First-principles data

PBEsol on rescaled r2SCAN geometries predicts that decohesion at a (0001) layer of platinum atoms substituting for ruthenium in hexagonal Ru (space group P63/mmc) (3.95 Pt atoms/nm² (1 per 4 primitive surface cells), charge-neutral supercell, cleaved between atomic layers 2.13 Å apart) (remark: the same calculation in r2SCAN missed its lab check) has a change in relaxed work of separation per Pt atom (bulk-to-surface segregation energy, negative if embrittling) of -0.80 eV and a relative shift of the relaxed separation work from the pure-crystal value of -8.3 %.